DFT results

formula, system, method, mean Mn–C bond distance [Å], closest intermolecular O···H contact [Å], closest intermolecular C···H contact [Å], nearest C–C distance between neighbouring molecules [Å], closest intermolecular Mn···C contact [Å]
solid Mn(C13H9)(CO)3 (C13H9 has SMILES c1ccc2c(c1)cc1cccc[c-]12), "molecular crystal, space group P212121, 8 formula units per primitive cell", rev-vdW-DF2, 2.033, 2.31, 2.64, 3.22, 4.36